Crystal; Case; Theory; Remark; Nb 3d BE shift vs. NbF5(g) (solid from E_F, gas from E_vac) [eV]
amorphous SiO2 between Ru(0001) electrodes with 1.1 more O per nm²; "added Nb atom (bonded to 4 O at 1.80 to 1.98 Å; 2.5 Å into the amorphous SiO2 from the electrode's outer plane) at Nb on Si's site (2.5 Å into the amorphous SiO2 from the electrode's outer plane) in a stack"; PBEsol ΔSCF on r2SCAN geometries; "atoms' shifts narrowly missed their lab check; one small model of the interface; a final state screened by an electron from the metal, up to 1 eV under the poorly screened one; the oxide's binding energies are probably too high"; -11.46